Computed values

DFT (r2SCAN) run on La3Au2Zn in Cmmm finished: absorption of a small sphere in water (400 to 700 nm) = 27 μm²/μm³, absorption of a small sphere in water (700 to 1350 nm) = 6.2 μm²/μm³
DFT (r2SCAN) run on Y2PdPt5 in Pbam finished: absorption of a small sphere in water (400 to 700 nm) = 9.0 μm²/μm³, absorption of a small sphere in water (700 to 1350 nm) = 5.6 μm²/μm³
DFT (r2SCAN) run on orthorhombic AgCu6Pt5 in Cmmm finished: absorption of a small sphere in water (400 to 700 nm) = 18 μm²/μm³, absorption of a small sphere in water (700 to 1350 nm) = 4.4 μm²/μm³
DFT (r2SCAN) run on orthorhombic B10Nd2Ni in Pbam finished: absorption of a small sphere in water (400 to 700 nm) = 16 μm²/μm³, absorption of a small sphere in water (700 to 1350 nm) = 8.4 μm²/μm³
DFT (r2SCAN) run on tetragonal PtRu2V in P4/mmm finished: absorption of a small sphere in water (400 to 700 nm) = 6.3 μm²/μm³, absorption of a small sphere in water (700 to 1350 nm) = 2.5 μm²/μm³
DFT (r2SCAN) run on tetragonal B2Ni5P in I4/mcm finished: absorption of a small sphere in water (400 to 700 nm) = 19 μm²/μm³, absorption of a small sphere in water (700 to 1350 nm) = 5.5 μm²/μm³
r2SCAN+rVV10 run on monoclinic Po5Tl2 in C2/m finished: absorption of a small sphere in water (400 to 700 nm) = 17 μm²/μm³, absorption of a small sphere in water (700 to 1350 nm) = 3.8 μm²/μm³
DFT (r2SCAN) run on rhombohedral InMg6Rh in R-3m finished: absorption of a small sphere in water (400 to 700 nm) = 13 μm²/μm³, absorption of a small sphere in water (700 to 1350 nm) = 3.8 μm²/μm³
DFT (r2SCAN) run on hexagonal CoSc8Zn3 in P63mc finished: absorption of a small sphere in water (400 to 700 nm) = 17 μm²/μm³, absorption of a small sphere in water (700 to 1350 nm) = 5.1 μm²/μm³
DFT (r2SCAN) run on tetragonal LaPSc in P4/nmm finished: absorption of a small sphere in water (400 to 700 nm) = 16 μm²/μm³, absorption of a small sphere in water (700 to 1350 nm) = 7.8 μm²/μm³
DFT (r2SCAN) run on Hf4SnPN2 in P-6m2 finished: absorption of a small sphere in water (400 to 700 nm) = 14 μm²/μm³, absorption of a small sphere in water (700 to 1350 nm) = 5.2 μm²/μm³
DFT (r2SCAN) run on orthorhombic Pd4Si4Sr3 in Immm finished: absorption of a small sphere in water (400 to 700 nm) = 32 μm²/μm³, absorption of a small sphere in water (700 to 1350 nm) = 8.6 μm²/μm³
DFT (r2SCAN) run on tetragonal HfIr4Mg3 in P4/mmm finished: absorption of a small sphere in water (400 to 700 nm) = 17 μm²/μm³, absorption of a small sphere in water (700 to 1350 nm) = 7.4 μm²/μm³
DFT (r2SCAN) run on rhombohedral InNa6Sn2 in R-3m finished: absorption of a small sphere in water (400 to 700 nm) = 11 μm²/μm³, absorption of a small sphere in water (700 to 1350 nm) = 5.4 μm²/μm³
DFT (r2SCAN) run on LaPt4Al in Cmmm finished: absorption of a small sphere in water (400 to 700 nm) = 17 μm²/μm³, absorption of a small sphere in water (700 to 1350 nm) = 5.0 μm²/μm³
DFT (r2SCAN) run on monoclinic Mg8NiZn2 in C2/m finished: absorption of a small sphere in water (400 to 700 nm) = 8.8 μm²/μm³, absorption of a small sphere in water (700 to 1350 nm) = 2.9 μm²/μm³
DFT (r2SCAN) run on rhombohedral CS3Se4Y8 in R-3m finished: absorption of a small sphere in water (400 to 700 nm) = 33 μm²/μm³, absorption of a small sphere in water (700 to 1350 nm) = 8.3 μm²/μm³
DFT (r2SCAN) run on orthorhombic CuFeNi2 in Pmmm finished: absorption of a small sphere in water (400 to 700 nm) = 14 μm²/μm³, absorption of a small sphere in water (700 to 1350 nm) = 4.5 μm²/μm³
DFT (r2SCAN) run on rhombohedral AlPd4SrZn2 in R-3m finished: absorption of a small sphere in water (400 to 700 nm) = 31 μm²/μm³, absorption of a small sphere in water (700 to 1350 nm) = 4.3 μm²/μm³
DFT (r2SCAN) run on YRh3B2 in P6/mmm finished: absorption of a small sphere in water (400 to 700 nm) = 18 μm²/μm³, absorption of a small sphere in water (700 to 1350 nm) = 3.8 μm²/μm³
DFT (r2SCAN) run on tetragonal C2Eu in I4/mmm finished: absorption of a small sphere in water (400 to 700 nm) = 17 μm²/μm³, absorption of a small sphere in water (700 to 1350 nm) = 21 μm²/μm³
DFT (r2SCAN) run on orthorhombic B4Nb3Zr in Pmm2 finished: absorption of a small sphere in water (400 to 700 nm) = 13 μm²/μm³, absorption of a small sphere in water (700 to 1350 nm) = 4.6 μm²/μm³
DFT (r2SCAN) run on orthorhombic PdSn3 in Cmce finished: absorption of a small sphere in water (400 to 700 nm) = 9.7 μm²/μm³, absorption of a small sphere in water (700 to 1350 nm) = 2.9 μm²/μm³
DFT (r2SCAN) run on tetragonal Co2Zn in I4/mmm finished: absorption of a small sphere in water (400 to 700 nm) = 19 μm²/μm³, absorption of a small sphere in water (700 to 1350 nm) = 4.8 μm²/μm³